First-principles data

BiRhTe in P2₁3, temperature: 600, carriers: electrons, doping: 19; AMSET, without screening, in r2SCAN with spin-orbit coupling; Seebeck coefficient with 10¹⁹ electrons per cm³ at 600 K by AMSET 80 μV/K
CdSnAsP in I2₁2₁2₁, temperature: 300; Boltzmann equation in PET-MAD, on a structure that the potential relaxed and DFT didn't; mean lattice thermal conductivity at 300 K by the Boltzmann equation in a learned potential 11.62 W/(m K); lattice thermal conductivity in its best direction at 300 K by the Boltzmann equation in a learned potential 11.95 W/(m K); lattice thermal conductivity in its worst direction at 300 K by the Boltzmann equation in a learned potential 11.42 W/(m K); ratio of the best direction's lattice thermal conductivity to the worst's at 300 K by the Boltzmann equation in a learned potential 1.05; mean lattice thermal conductivity with one isotope of each element at 300 K by the Boltzmann equation in a learned potential 11.85 W/(m K); mean width of the phonons, as a share of their frequency, at 300 K by the Boltzmann equation in a learned potential 1.16 %
In₂AlP₃ in Cc; an optimally tuned hybrid (PBE-based); tuned share of exact exchange at short range 25.6 %; spread of the Wannier function that it's tuned on 3.28 Å²
Y₂SiTe in I4₁/amd; DFT (r2SCAN); formation energy -1.2 eV per atom
VSCl in C2/m; r2SCAN+rVV10; largest atomic moment 1.72 μB; magnetisation 0.39 T; lead of parallel spins over the best other order 2 meV per magnetic atom
Sr₂MgH₆ in P3̄m1; r2SCAN+rVV10; shear modulus 41 GPa; Young's modulus 96 GPa
Hf₃SiC₂ in P6₃/mmc; Eliashberg theory (on r2SCAN's linear response, with PBEsol's spin-orbit correction); Sommerfeld coefficient γ in r2SCAN, with any correction for spin-orbit coupling 5.45 mJ/(mol K²); superconducting temperature by anisotropic Eliashberg theory in r2SCAN, with any correction for spin-orbit coupling 1.0 K; electron-phonon coupling λ 0.43; superconducting temperature by isotropic Eliashberg theory in r2SCAN, with any correction for spin-orbit coupling 0.7 K; London penetration depth without defects in r2SCAN, with any correction for spin-orbit coupling 52 nm; coherence length without defects in r2SCAN, with any correction for spin-orbit coupling 949 nm
Sc3Se3S in I4132, (110) surface; DFT (r2SCAN); surface energy 0.7 J/m²
Sb₂SeCl in R3̄m; r2SCAN+rVV10, with independent particles; film's extinction coefficient k at 193 nm 1.84; film's refractive index n at 193 nm 0.79
ordered MgTe₀.₅Se₀.₅ in R3m; r2SCAN+rVV10; lowest optical vibration at Γ 48 cm⁻¹; highest vibration at Γ, with the longitudinal shift 329 cm⁻¹; mean frequency of the polar vibrations 253 cm⁻¹
Zr₂CuGe₂ in C2/m; DFT (r2SCAN); plasma energy in r2SCAN 3.23 eV; resistivity at 300 K of a square wire 8 nm wide in r2SCAN 55.1 μΩ cm; phonon-limited resistivity at 77 K by Ziman's formula in r2SCAN 6.04 μΩ cm; Drude lifetime of the electrons at 300 K in r2SCAN 11.5 fs; rise of the phonon-limited resistivity with temperature at 300 K in r2SCAN 0.365 % per K; ratio of the highest to the lowest resistivity by direction 1.91
MoN2 in P-6m2; Boltzmann equation in r2SCAN; share of the lattice thermal conductivity that is tunnelling between modes at 300 K by the Boltzmann equation in r2SCAN 0.01 %; ratio of the lattice thermal conductivity in r2SCAN at 300 K in the best direction to that in the worst 1.27; lattice thermal conductivity in r2SCAN at 300 K in the worst direction 143.19 W/(m K); mean width of the phonons, as a share of their frequency, in r2SCAN at 300 K 0.2 %; mean lattice thermal conductivity at 300 K by the Boltzmann equation in r2SCAN 155.85 W/(m K)
inverse trirutile Cr₂WO₆ in P4₂/mnm; DFT (r2SCAN); net magnetic moment 0.0 μB per atom
CaTaN₂ in R3̄m; isotropic Eliashberg theory in r2SCAN; superconducting temperature by isotropic Eliashberg theory in r2SCAN 16.0 K
SbO(PO4) in C2/c; DFT (r2SCAN); lattice thermal conductivity in its best direction at 300 K by the Boltzmann equation in r2SCAN 8.98 W/(m K)
AgGaTe2 in I-42d, (211) surface; r2SCAN+rVV10; surface energy 0.5 J/m²
beta-TeO₃; Boltzmann equation in r2SCAN; share of the lattice thermal conductivity that is tunnelling between modes at 300 K by the Boltzmann equation in r2SCAN 0.85 %; ratio of the best direction's lattice thermal conductivity to the worst's at 300 K by the Boltzmann equation in r2SCAN 1.56; lattice thermal conductivity in r2SCAN at 300 K in the worst direction 50.6 W/(m K); mean width of the phonons, as a share of their frequency, at 300 K by the Boltzmann equation in r2SCAN 0.66 %; mean lattice thermal conductivity at 300 K by the Boltzmann equation in r2SCAN 59.94 W/(m K)
HoFeCo in Imma; DFT (r2SCAN); bulk modulus 111 GPa
Ca₄Nb₂O₉ in P3̄c1; hybrid DFT (HSE06); formation energy -3.1 eV per atom
Ta5WSe2 in P4mm, no spin; r2SCAN+rVV10; volume 18 Å³ per atom
Ba3In in P63/m, (21-31) surface; DFT (r2SCAN); surface energy 0.4 J/m²
6H-SiC in P6₃mc; optB86b-vdW; formation energy -0.3 eV per atom [experiment: formation enthalpy = -65.2 kJ/mol (6H, 298 K)]
ZnBe₂Te₃ in Cc; hybrid DFT (HSE06); theoretical band gap 2.7 eV
BiAuO₂ in P2₁/m, gap: HSE06, wavelength: 633, thickness: 500; r2SCAN with spin-orbit coupling, by independent particles and with the shift to HSE06's gap; spread of the onset of absorption between polarisations with spin-orbit coupling 0.36 eV; absorption coefficient at 633 nm with spin-orbit coupling 0 per μm; limiting solar efficiency of a film 500 nm thick with spin-orbit coupling 11.6 %; electronic permittivity by independent particles with spin-orbit coupling 6.96
(011)-oriented Ag₂HgGeTeSe₃ surface in P1; r2SCAN+rVV10 (remark: perhaps lowered by a distortion); surface energy 0.4 J/m²
Y8TiN6 in R-3, (0001) surface; DFT-PBEsol; work function 4.1 eV
IrTe₆Cl₃ in R3̄c, temperature: 300, mass of: Cl, mass: 79.9; Boltzmann equation in r2SCAN+rVV10, with Cl's mass set to 79.9; mean lattice thermal conductivity at 300 K by the Boltzmann equation in r2SCAN, with one element's mass changed 0.90 W/(m K); lattice thermal conductivity in its best direction at 300 K by the Boltzmann equation in r2SCAN, with one element's mass changed 1.85 W/(m K); lattice thermal conductivity in its worst direction at 300 K by the Boltzmann equation in r2SCAN, with one element's mass changed 0.43 W/(m K); ratio of the best direction's lattice thermal conductivity to the worst's at 300 K by the Boltzmann equation in r2SCAN, with one element's mass changed 4.33; mean lattice thermal conductivity with one isotope of each element at 300 K by the Boltzmann equation in r2SCAN, with one element's mass changed 0.91 W/(m K); mean width of the phonons, as a share of their frequency, at 300 K by the Boltzmann equation in r2SCAN, with one element's mass changed 2.70 %
Pd₃Sn₄ in C2/m; DFT (r2SCAN); shear modulus 36 GPa; Young's modulus 97 GPa
ZrTaN₂ in P4/mmm; DFT (r2SCAN); volume 11 Å³ per atom
Ti₅CuBi₃ in P6₃/mcm; DFT (r2SCAN); formation energy -0.2 eV per atom
Mn₂Fe₃Al₄ in P3̄m1; DFT (r2SCAN); width of the hyperbolic range of photon energy 0.00 eV; chroma C* 7; lightness L* 71; redness a* 6; yellowness b* -3; least plasma energy over polarisations 5.29 eV
Ni₁₃Zn₃ in Amm2; DFT (r2SCAN); bulk modulus 195 GPa